Calculated properties

We ran DFT (r2SCAN) on Y on Hf's site next to interstitial H in monoclinic HfO2 in P21/c (net spin 1 μB at charge -1 and 0 μB at charge -2, in a metastable form at charge -2) (remark: one charge is never the lowest (negative U); the pair isn't bound at some charges; one charge would lose its carrier to a band; from an extrapolated curve; such values missed their lab check) and found that its E(q = -2, Req of q = -1) − E(q = -2, Req of q = -2) is 0.38 eV and its Huang–Rhys factor in charge state -2, starting from the geometry of charge state -1 is 8.0.
When H interstitial in an amorphous Sn-Zn mixed oxide (Sn:Zn = 1:2 by moles of metal) (EF at CBM, ½H₂ as reference state, 154-atom structure no. 1) is calculated with HISS (remark: a learned potential made the glass; the activation energy is too high, to judge by measurements on In-Ga-Zn oxides), the E_f + Em (lowest formation energy, long-range migration barrier), q = +1 is 0.71 eV.